First-principles data

Sc6IrO12 (R-3) by an estimate of the branch point (r2SCAN+rVV10) (remark: by a rule for s and p bands) -> height of the branch point above the valence-band top 1.34 eV
Zn3TeS2 (Cc) by an estimate of the branch point (r2SCAN) -> height of the branch point above the valence-band top 1.06 eV
MgMnF5 (P-1) by an estimate of the branch point (r2SCAN+rVV10) (remark: by a rule for s and p bands) -> height of the branch point above the valence-band top 1.36 eV
Cd2NiTeO6 (P21/c) by an estimate of the branch point (r2SCAN+rVV10) (remark: by a rule for s and p bands) -> height of the branch point above the valence-band top 2.07 eV